Simulation summary

pristine In0.5Ga0.5As(110), surface As atom (bonded to 2 Ga and In, and to O of the adsorbate; 0.6 Å below the adsorbate-free surface's top heavy atom) beside intact adsorbed O3, adsorption density 0.69 nm⁻² by r2SCAN ΔSCF on r2SCAN+rVV10 geometries (remark: its lab check passed, but had no case like this; the alloy is an ordered stand-in; its calibration, in a metal, may not carry over; at best metastable, as a reacted form is lower) => core-level As 3d5/2 binding energy (from the vacuum level of the adsorbate-free surface, calibrated to one measured line) 46.67 eV
pristine GaAs(110), surface As atom (bonded to 3 Ga, and to Si of the adsorbate; 0.4 Å below the adsorbate-free surface's top heavy atom) beside reacted Si2Cl6 (split into Cl5Si2 (on As) and Cl (on Ga)), adsorption density 0.74 nm⁻² by HSE06 ΔSCF on r2SCAN+rVV10 geometries (remark: its lab check passed, but had no case like this; its calibration, in a metal, may not carry over; other products may be lower) => core-level As 3d5/2 binding energy (from the vacuum level of the adsorbate-free surface, calibrated to one measured line) 46.26 eV
pristine InAs(110), surface As atom (bonded to 3 In, and to Zn of the adsorbate; 0.3 Å below the adsorbate-free surface's top heavy atom) beside the adsorbed product of the step ZnEt2 → ZnEt* + Et*, adsorption density 0.64 nm⁻² by HSE06 ΔSCF on r2SCAN+rVV10 geometries (remark: its lab check passed, but had no case like this; its calibration, in a metal, may not carry over; the product may have lower forms) => core-level As 3d5/2 binding energy (from the vacuum level of the adsorbate-free surface, calibrated to one measured line) 45.51 eV
clean monoclinic ZrO2(-111) surface, As atom (bonded to 3 H, and to Zr of the surface) of intact adsorbed AsH3, adsorption density 0.75 nm⁻² by r2SCAN ΔSCF on r2SCAN+rVV10 geometries (remark: its lab check passed, but had no case like this; its calibration, in a metal, may not carry over) => core-level As 3d5/2 binding energy (from the vacuum level of the adsorbate-free surface, calibrated to one measured line) 48.41 eV